formula & symmetry & functional & remark & result \\
\hline
CrS2 & P-3m1 & MACE-MPA-0 (machine-learned potential) & doubtful: it includes the strain energy of another functional's geometry & formation energy -0.51 eV per atom \\
Be2PN3 & Cmc21 & PET-OMat-S (machine-learned potential) & - & shear modulus (Hill average) 178.9 GPa; Young's modulus (Hill average) 420.7 GPa; Poisson's ratio (Hill average) 0.176; longitudinal speed of sound in a polycrystal 11.97 km/s; transverse speed of sound in a polycrystal 7.509 km/s; elastic Debye temperature 1234 K \\
cation-ordered orthorhombic zinc titanium nitride & - & DFT-r2SCAN & - & volume 12.0 Å³ per atom \\
C20H12Cl2N4O4 & Cc & mTASK & doubtful & hole mass (harmonic mean over directions) 8.202 m_e \\